Calculated properties

When one Pb atom on free-standing monolayer 1H-MoS2 with Re in place of one Mo is calculated with RPBE on r²SCAN+rVV10 geometries (remark: not checked against measurements; assumes that the spin changes freely), the ΔE‡ for passage through the sheet, relative to the landing site is 6.82 eV.
We ran DFT-r2SCAN on Pt (Fm-3m) (in tension along [100], other stresses relaxed) (remark: a lower, probably false magnetic state was set aside; sensitive to the electronic smearing; past the first instability in r2SCAN) and found that its tensile Cauchy stress σ at a strain of 22.5% is 27.2 GPa, its tensile Cauchy stress σ at a strain of 25% is 28.0 GPa, its tensile Cauchy stress σ at a strain of 27.5% is 28.4 GPa, its tensile Cauchy stress σ at a strain of 30% is 28.5 GPa, its tensile Cauchy stress σ at a strain of 32.5% is 28.3 GPa and its tensile Cauchy stress σ at a strain of 35% is 28.2 GPa.
When the (V_In–V_O) defect complex in bixbyite indium oxide (In site with 6 O ligands, mean bond length 2.19 Å, net spin moment 1 μB when the charge is +2 and 0 μB when it is +1) is calculated with DD-r²SCAN (remark: one charge is never the lowest (negative U)), the (+2/+1) CTL above the VBM is 2.07 eV and the (+2/+1) CTL below the CBM is 1.45 eV.
We ran RPBE//rev-vdW-DF2 on HCOOH* → COOH* + H* on Mo(110) precovered with 7.1 CO/nm² (periodic surface cell of 1.12 square nanometres) (remark: the barrier may be too high, as the path starts above the reactants' lowest state; any barrier to entering the layer is left out) and found that its transition-state energy relative to the gas-phase reactant is -0.16 eV.
We ran r²SCAN+rVV10 on a shorted capacitor of wurtzite Zn0.67Mg0.33O (0001) between Al-ended IrAl(001) electrodes (8 cation planes thick, ordered alloy with zigzag chains of the rarer cation, CsCl-type IrAl strained to fit the film, single domain, planes counted from the interface that the polarization points away from) (remark: not checked against measurements; the electrode is strained by up to 6.2%; an interface reacted) and found that its layer-resolved density of states at E_F for cation layer 7 is 0.0099 per eV per cation and its layer-resolved density of states at E_F for cation layer 8 is 0.046 per eV per cation.
When polar Pca2₁ ZrO2 with anion-site N at 3.12% and charge-compensating O vacancies at 1.56% of the O sites ((111) film at 0% biaxial strain, Zr32O61N2 cell, lowest unconstrained path found for polarization reversal in 32 formula units) is calculated with DFT-r2SCAN (remark: not checked against measurements; its saddle is one of uniform reversal), the switching barrier E_b is 31.2 meV per formula unit.
When vanadium replacing tantalum at the pure edge (1/2)⟨111⟩ dislocation in Ta (tantalum) (Im-3m) (b = 1/2⟨111⟩, line direction ⟨112⟩, slip plane (110), defect spacing of 8.0 Å along the line) is calculated with DFT-PBEsol (remark: the same calculation in r2SCAN missed its lab check), the segregation energy to the dislocation, sign chosen so that positive means attraction is 0.53 eV.
When the reaction Si3H8* → SiH3SiHSiH3* + H* on Si-terminated Mo3Si(110) precovered with 5.9 I per nm² (1.35 nm² cell) is calculated with rev-vdW-DF2 (remark: this method missed its lab check on clean surfaces' barriers; the layer rearranges into a higher form than its reference, and a lower one may exist), the transition-state energy relative to the gas-phase reactant is 0.67 eV.
We ran harmonic transition-state theory on r²SCAN+rVV10//rev-vdW-DF2 on the reaction Ir(EtCp)(chd)* → Ir(chd)* + (EtCp)* on Ir(211) precovered with 1.6 (EtCp) per nm² (1.82 nm² cell, chd: 1,3-cyclohexadiene) (remark: the same calculation in rev-vdW-DF2 missed its lab check on clean surfaces' barriers; an adsorbate's ring lies on the surface, and has nearly left its metal; the barrier may be far too high, as the path may not begin at the reactant's lowest pose; may be too fast, as any rise to the separated fragments isn't counted) and found that its log₁₀ of the forward rate constant k_f (s⁻¹) at 200 °C is 4.6, its log₁₀ of the forward rate constant k_f (s⁻¹) at 300 °C is 6.2 and its log₁₀ of the forward rate constant k_f (s⁻¹) at 400 °C is 7.3.
We ran HSE06 on r²SCAN geometries on an O atom (bonded to 3 Ga; to 1 In and 3 Ga without the defect; 1.82 Å from the defect) at an O vacancy (charge +2; the missing O was bonded to 2 In and 2 Ga; nearest metals Ga at 2.0 Å, Ga at 2.1 Å, In at 2.4 Å, In at 2.5 Å and Ga at 3.2 Å) in In-Ga-O in the amorphous phase (In:Ga at. ratio 1:1) (remark: such values missed their lab check; a learned potential made the glass) and found that its ¹⁷O quadrupole coupling constant (C_Q) is -5.34 MHz.
When the surface reaction HCOOH_ads → HCO_ads + OH_ads on Ru(0001) with an O precoverage of 5.9 × 10¹⁴ atoms/cm² (periodic surface cell of 1.02 square nanometres) is calculated with rev-vdW-DF2 (remark: not checked against measurements), the reaction energy at infinite separation of the adsorbed species is 0.06 eV.
When the (Si_Al–V_N) defect complex in wurtzite aluminum nitride (P63mc) (charge +1, spin 1/2, about Cs symmetry, nucleus: Al with 4 N at 1.87 to 1.92 Å, 3.09 Å from the atom with the most spin, mean of 2 alike) is calculated with DFT-HSE06 (remark: the isotropic part lacks core polarization), the ²⁷Al Fermi contact coupling A_iso is 12.0 MHz and the ²⁷Al anisotropic hyperfine constant b (A∥ = a + 2b) is 1.14 MHz.
We ran DD-r²SCAN on the (V_Si–F_i) defect complex in 4H-silicon carbide (P63mc) (Si_h site, net magnetic moment 1 μB when the charge is 0 and 2 μB when it is -1) (remark: the spin is unsure; may be a broken-symmetry spin state; such values missed their lab check) and found that its photon energy of vertical emission on electron capture at charge 0, if radiative is 1.14 eV, its vertical excitation energy from the defect level to the CBM, initial charge state -1 is 1.85 eV, its E_em^vert (h⁺ capture, initial q = -1) is 1.65 eV and its vertical optical ionization energy, hole to the valence band, initial charge state 0 is 2.37 eV.
When Fe_Sc in cubic scandium oxide (Ia-3) (site 8a, first shell 6 × O at 2.12 Å on average, in the dopant's best-case growth limit, with Fe at -2.59 eV and Sc at -8.01 eV versus their elemental reference phases) is calculated with r²SCAN with HSE06 band edges (remark: not converged with the cell's size; not checked against measurements), the ΔE_f(q = -2) with the Fermi energy at the VBM is 9.64 eV.
We ran G0W0 from r²SCAN + r²SCAN relaxation energies on Ti_i in ordered Mg0.125Zn0.875Se (F-43m) (atomically ordered alloy) (remark: a lower state may be missing; less sure for a partly filled d or f shell; a charge may not be stable; an unsure finite-size correction; the host's gap may be too narrow; not converged with the cell's size; not checked against measurements) and found that its (+4/+3) CTL above the VBM is 0.49 eV.
We ran DFT-PBEsol on the band of the Si-O stretch of O bonded to Si and Zn (one mode per cell) at the reacting site after the step Zn-O-H* + Hf(NMe2)4 → Zn-O-Hf(NMe2)3* + HNMe2 (earlier: ZnMe2 binds at O-H and loses Me as CH4, then H2O replaces the grafted group's Me with OH, releasing CH4) on (101) surface of α-cristobalite SiO2 with 4.9 Q³ silanols/nm² (slab model with a cell area of 1.6 nm²) (remark: the product may have lower forms) and found that its mean length of the bonds involved in the stretch is 1.587 Å.